[TPSS] AgAlSnSe4 (space group Imma), neutral Sn vacancy, 28-atom cell, from the pure elements (remark: doubtful: it includes the strain energy of another functional's geometry): ΔE_f = 3.56 eV
[r²SCAN] V2AlN (space group P63/mmc, No. 194), neutral vacancy on the Al sublattice, 32-atom cell, μ_i = μ_i(pure element): ΔE_f = 2.64 eV
[HSE06] ZrCr2Al4 (space group I4/mmm, No. 139), neutral Zr-on-Al antisite, 28-atom cell, μ_i = μ_i(pure element) (remark: doubtful: it includes the strain energy of another functional's geometry): ΔE_f = 1.46 eV
[PBEsol] Ba2CuBiO6 (space group I4/mmm, No. 139), neutral vacancy on the O sublattice (site 1 of 2), 40-atom cell, μ_i = μ_i(pure element): ΔE_f = 0.49 eV
[r²SCAN] SrSnS3 (space group Cmcm, No. 63), neutral native S interstitial, 30-atom cell, μ_i = μ_i(pure element): ΔE_f = 1.52 eV
[HSE06] Y3Ir2In4 (space group P-6, No. 174), neutral H at an interstitial site, 27-atom cell, μ_i = μ_i(pure element) (remark: doubtful: it includes the strain energy of another functional's geometry): ΔE_f = -0.44 eV
[r²SCAN] Nb2Mo4IrAl (space group Pm), neutral C interstitial, 32-atom cell, from the pure elements: ΔE_f = 1.13 eV
[PBEsol] FeCuO3 (space group R-3, No. 148), neutral native Fe interstitial, 40-atom cell, μ_i = μ_i(pure element) (remark: not the ground state): ΔE_f = -0.01 eV
[PBEsol] Mg3CdZn2O6 (space group C222, No. 21), neutral vacancy on the Zn sublattice, 48-atom cell, μ_i = μ_i(pure element): ΔE_f = 6.19 eV
[r²SCAN-L] MgAg5Zn2 (space group I4/mcm, No. 140), neutral Zn-on-Mg antisite, 32-atom cell, μ_i = μ_i(pure element) (remark: doubtful: it includes the strain energy of another functional's geometry): ΔE_f = 0.21 eV
[PET-MAD-S 1.6 (machine-learned potential)] Rb2KAs (space group P63/mmc, No. 194), neutral H at an interstitial site, 32-atom cell, μ_i = μ_i(pure element): ΔE_f = 0.18 eV
[HSE06] Mg3GaAlN4 (space group Cc, No. 9), neutral Al-on-Mg antisite (site 3 of 3), 36-atom cell, μ_i = μ_i(pure element) (remark: doubtful: it includes the strain energy of another functional's geometry): ΔE_f = 2.17 eV
[PBEsol] Zr2Ni3Sn2 (space group R3m), neutral Sn-on-Zr antisite (13-fold site), 28-atom cell, from the pure elements: ΔE_f = 2.22 eV
[MACE-MPA-0+D3(BJ) (machine-learned potential)] Ga7AlP8 (space group Cm), neutral Li interstitial, 32-atom cell, from the pure elements: ΔE_f = -0.22 eV
[r²SCAN+rVV10] Ru2CoPtAl4 (space group Cmmm, No. 65), neutral vacancy on the Co sublattice, 32-atom cell, μ_i = μ_i(pure element): ΔE_f = 1.37 eV
[r²SCAN] Hf2Zr2C3 (space group P-1, No. 2), neutral vacancy on the C sublattice (next to 4 Hf and 2 Zr), 28-atom cell, μ_i = μ_i(pure element): ΔE_f = 2.19 eV
[r²SCAN] TaNbCo8Al2 (space group P3m1, No. 156), neutral vacancy on the Al sublattice (next to 3 Al, 12 Co and 1 Ta), 36-atom cell, μ_i = μ_i(pure element): ΔE_f = 2.68 eV
[r²SCAN] AgCu4In (space group F-43m, No. 216), neutral vacancy on the Ag sublattice, 24-atom cell, μ_i = μ_i(pure element): ΔE_f = 0.83 eV
[r²SCAN+SOC] TaW4Mo (space group P21/m, No. 11), neutral W-on-Ta antisite, 24-atom cell, μ_i = μ_i(pure element) (remark: doubtful: it includes the strain energy of another functional's geometry): ΔE_f = 0.46 eV
[optB88-vdW] 1T-HfTe2 (space group P-3m1), neutral Hf vacancy, 27-atom cell, Hf-rich (remark: doubtful: it includes the strain energy of another functional's geometry): ΔE_f = 4.01 eV
[PBEsol] TaW4 (space group I4/m, No. 87), neutral vacancy on the W sublattice, in the tantalum-rich limit, using a cell of 25 atoms: ΔE_f = 4.17 eV
[PBEsol] Ba3HfTi2O9 (space group P-3m1), neutral Ti vacancy, 30-atom cell, from the pure elements: ΔE_f = 15.56 eV
[r²SCAN] La2Pt3AgGe4 (space group P-4m2, No. 115), neutral vacancy on the Pt sublattice (4-fold site), 30-atom cell, μ_i = μ_i(pure element): ΔE_f = 1.83 eV
[r²SCAN] Na3Ca3AlP4 (space group P63mc, No. 186), neutral native P interstitial, 44-atom cell, μ_i = μ_i(pure element): ΔE_f = 1.18 eV
[MACE-MPA-0 (machine-learned potential)] ScRh2CoB (space group P4/mmm, No. 123), neutral Rh-on-B antisite, 30-atom cell, μ_i = μ_i(pure element): ΔE_f = 2.72 eV
[PBEsol] Ca2Rh3As (space group R-3m), neutral Rh vacancy, 24-atom cell, from the pure elements: ΔE_f = 1.23 eV
[MACE-MPA-0 (machine-learned potential)] Ti5Ga2C3 (space group R-3m, No. 166), neutral vacancy on the Ti sublattice (site 1 of 3), 40-atom cell, μ_i = μ_i(pure element): ΔE_f = 6.37 eV
[PBEsol] Sr2MnFeO6 (space group P4/mmm, No. 123), neutral B at an interstitial site, 40-atom cell, μ_i = μ_i(pure element): ΔE_f = -1.45 eV
[SOGGA] Ga8P5Sb3 (space group R3), neutral Ga vacancy (next to 4 P), 32-atom cell, from the pure elements (remark: doubtful: it includes the strain energy of another functional's geometry): ΔE_f = 2.37 eV
[r²SCAN] Pt5Cu3 (space group R-3m, No. 166), neutral vacancy on the Cu sublattice, in the copper-rich limit, using a cell of 32 atoms (remark: doubtful): ΔE_f = 1.18 eV
[N12] CaLaAgSi3 (space group Fmmm), neutral La vacancy, 24-atom cell, from the pure elements: ΔE_f = 4.62 eV
[SevenNet-0 (machine-learned potential)] Sn2GeSiO8 (space group Imm2), neutral O interstitial, 36-atom cell, from the pure elements: ΔE_f = 1.78 eV